{"formula": "a-InGaZnO4 model prepared by cooling at 3 K/ps", "case": "Ga atom (bonded to 4 O; 3.98 Å from the defect) at an O vacancy (charge 0; the missing O was bonded to 3 In; nearest metals In at 1.9 Å, In at 2.0 Å, In at 2.1 Å, Zn at 2.9 Å and Ga at 3.4 Å)", "xc": "LAK on r2SCAN geometries", "remark": "such values missed their lab check; a learned potential made the glass; the sign means little, as η is near 1", "⁷¹Ga QCC (C_Q) [MHz]": 15.4}